Computed values

We ran PBEsol on ilmenite TiFeO3 in R-3 (+1% uniaxial strain along [0001]) and found that its net spin moment is 0.80 Bohr magnetons per atom.
We ran PBE on a sheet of CoMoS2Se2 (+3% uniaxial strain in its plane, at right angles to a shortest lattice vector) and found that its net spin moment is 0.16 Bohr magnetons per atom.
When MnFePd3Ni3 in P-4m2 (+2% biaxial strain in the (001) plane, other dimensions held) is calculated with PBEsol, the net spin moment is 1.23 Bohr magnetons per atom.
We ran rVV10 on FePS3 in C2/m ((001) in-plane biaxial strain of +2.25%) and found that its net spin moment is 0.80 Bohr magnetons per atom.